First-principles data

Within r²SCAN, AuCuSnBi in P3m1 is found to have an E_f of 0.0 eV per atom. chromium nickel boride (CrNiB8) in C2/m, #12 was studied in GGA-PBEsol, where its E_f equals 0.0 eV per atom. Ca1 I1 Sb1 in Fmmm, #69 was studied in PET-OMat-S (machine-learned potential), where its E_f equals -0.9 eV per atom. Within r²SCAN, L12 PdFe3 (remark: doubtful: it includes the strain energy of another functional's geometry) is found to have an E_f of 0.0 eV per atom. strontium aluminum tin oxide (SrAl2SnO6) in P-3m1, #164 was studied in MACE-MPA-0 (machine-learned potential), where its E_f equals -2.5 eV per atom. scandium gallium aluminum oxide (Sc2GaAlO6) in R3, #146 was studied in GGA-PBE, where its E_f equals -2.9 eV per atom. Within LAK, 2H-SiC in P63mc (remark: doubtful: it includes the strain energy of another functional's geometry) is found to have an E_f of -0.3 eV per atom. Experimentally, SiC (cubic, beta, F-43m) has a formation enthalpy of -65.3 kJ/mol (298.15 K). Within PBE+D3(BJ), barium silicide (Ba3Si) in P63/mcm, #193 is found to have an E_f of -0.1 eV per atom. hafnium tin selenide (HfSnSe4) in I41/a, #88 was studied in GGA-PBEsol, where its E_f equals -0.7 eV per atom. Br1 N1 Zn2 in P3m1, #156 was studied in GGA-PBEsol (remark: doubtful: it includes the strain energy of another functional's geometry), where its E_f equals -0.2 eV per atom. molybdenum chromium nitride (Mo3CrN4) in C2/m, #12 was studied in r²SCAN+rVV10 (remark: doubtful: it includes the strain energy of another functional's geometry), where its E_f equals -0.6 eV per atom. Within GGA-PBE, Ga3AlO6 in R32 (R32 order with 38% unlike pairs) is found to have an E_f of -2.1 eV per atom.